Simulation summary

tetragonal La2Ni4GeSi3 (P-4m2, tetragonal)
functional: MVS
near-Fermi-level density of states (DOS, window half-width ≈ 0.4 eV): 0.619 states/eV per atom

CaRh2GeP (I4mm)
functional: HSE06
near-Fermi-level density of states (DOS, window half-width ≈ 0.4 eV): 0.340 states/eV per atom

hexagonal LaIr6Sn4 (P-6m2, hexagonal), neutral Sn vacancy defect (Vac_Sn) (9-fold site), 33-atom host supercell
functional: HISS
near-Fermi-level density of states (DOS, window half-width ≈ 0.4 eV): 0.402 states/eV per atom

trigonal Pt3Au2 (P-3m1, trigonal)
functional: r2SCAN
near-Fermi-level density of states (DOS, window half-width ≈ 0.4 eV): 0.881 states/eV per atom